DFT (LDA) predicts that a neutral Al-on-Si antisite in LaAl2Si2 (P-3m1) (45-atom cell, from the pure elements) (remark: doubtful: it includes the strain energy of another functional's geometry) has an energy of formation of 0.7 eV.